Calculated properties

Calculations on S at the O position next to Y at the Hf position in monoclinic hafnium oxide (P21/c) with hybrid DFT (HSE06) (remark: a level of S_O–Y_Hf may be missing; shallow levels aren't counted) yield a lowest stable charge state q_min of -1 e.